Compound & Case & Method & Remark & Result \\
\hline
aqueous complexation of [Hf(OH)$_{2}$(H$_{2}$O)$_{6}$]²⁺ by C$_{5}$H$_{8}$O$_{2}$ yielding [Hf(C$_{5}$H$_{7}$O$_{2}$)(OH)(H$_{2}$O)$_{4}$]²⁺ + 3 H$_{2}$O & ligand, in any protonation state: acetylacetonate & PBE0-D3(BJ)/SMD//B3LYP-D4 with 12 explicit outer waters & not checked against measurements, and ωB97M-V/SMD's mean absolute error on binding constants is 1.8 log units & log10 of the equilibrium constant at 25 °C 12.5 \\
SiMe3Cl adsorbed on bare α-Al2O3(0001) & coverage 0.73 per nm², reacted: split into SiC3H9 (on O) and Cl (on Al), 1 Si-Cl bond opened & rev-vdW-DF2//r²SCAN+rVV10 & not checked against measurements; other products may be lower & reactive adsorption energy from the gas (negative if exothermic) -1.86 eV \\